Simulation summary

Task: estimate the r²SCAN result for cleavage on the (10-10) plane of Si (P63/mmc) (hexagonal-diamond structure, cut between atomic planes 2.21 Å apart).
Answer: broken-bond density 8.2 per nm² and longitudinal stiffness coefficient C_nnnn along the plane normal n 200 GPa

Q: What does r²SCAN give for an O atom (bonded to 3 In; 2.91 Å from the defect) at interstitial H (charge +1; as a hydroxyl; nearest metals In at 2.5 Å, In at 2.7 Å, In at 2.9 Å, In at 3.2 Å and In at 3.3 Å) in amorphous In-Ga oxide (In:Ga = 3:1) (remark: such values missed their lab check; a learned potential made the glass)?
A: The ¹⁷O QCC (C_Q) is 4.62 MHz and the asymmetry ηQ of the quadrupole coupling tensor is 0.45.

Task: estimate the HSE06-D3(BJ)//r2SCAN+rVV10 result for the reaction O-W(NtBu)2(NMe2)* + NH3 → O-W(NtBu)2(NH2)* + HNMe2 (co-reactant's ligand exchange; following O-H* + W(NtBu)2(NMe2)2 → O-W(NtBu)2(NMe2)* + HNMe2; the grafted W is bonded to one O of the surface) on (101)-oriented alpha-cristobalite SiO2 with a silanol number of 4.9 OH/nm2 (all single silanols) (1.63 nm² surface cell) (remark: r2SCAN+rVV10 missed its lab check on barriers; a higher saddle may lie on the way).
Answer: barrier height ΔE‡ referenced to the adsorbed reactant state 0.98 eV, energy of the activated complex with the isolated reactants taken as zero 0.28 eV, reverse barrier from an intermediate 0.12 eV and largest energy rise from any state to any later state along the reaction coordinate, including product desorption 1.15 eV

Q: What does HSE06 (partly with r2SCAN force constants) + T-matrix and Boltzmann transport give for a copper-for-zinc substitution (Cu(Zn)) in zincite (ZnO) (orientation-averaged, defect charge +1, spin moment 2 μB, neglecting scattering by free electrons and holes) (remark: the same calculation in r2SCAN missed its lab check on dopants that give free carriers; the defect's scattering is probably a little low; leaves out scattering by the defect's spin or reorientation; the change in the bonds probably reaches beyond the atoms calculated; from a small supercell, whose images affect the defect strongly)?
A: The lattice thermal conductivity (LTC) with 1 × 10^17 defects/cm^3 at T = 300 K is 54.1 W/m-K, the phonon heat conductivity for 1 × 10¹⁸ defects per cubic centimetre at 300 K is 53.8 W/m-K, the lattice thermal conductivity at 300 K for a defect concentration of 1 × 10¹⁹ cm⁻³ is 50.8 W/m-K, the κph (T = 300 K, N_def = 1 × 10²⁰ cm⁻³) is 36.2 W/m-K and the phonon heat conductivity for 1 × 10²¹ defects per cubic centimeter at 300 K is 14.4 W/m-K.